Computed values

r2SCAN-D4//ωB97X-D3(BJ) gives the gas-phase dissociative ionization e⁻ + CH2FCF3 → CF3CHF + H⁺ + 2 e⁻ (parent molecule: 1,1,1,2-tetrafluoroethane) a thermochemical threshold energy at 0 K of 17.68 eV.
PBE0-D3(BJ)//ωB97X-D3(BJ) predicts that the electron-impact fragmentation of W(O)H2 gas into the cation W(O)H⁺ and the atomic anion H⁻ (remark: not checked against measurements) has a thermochemical threshold energy at 0 K of 10.56 eV.